Calculations on Rb2Ac2SeS3 (R3m) with r2SCAN+rVV10 yield a volume of 33.3 Å³ per atom.
With DFT-r2SCAN, we obtain for Al$_{2}$Co$_{3}$Fe (P-3m1) a volume of 11.3 Å³ per atom.
With an optimally tuned hybrid (PBE-based), we obtain for lithium aluminum disulfide (Pna2$_{1}$) a computed excess of the least direct gap over the band gap, by the optimally tuned hybrid of 0.07 eV, a tuned share of exact exchange at short range of 39.2 % and a spread of the Wannier function that it's tuned on of 1.83 Å².
Calculations on Nb2CuC (P63/mmc) with r2SCAN+rVV10 yield a net magnetic moment of 0.00 μB per atom.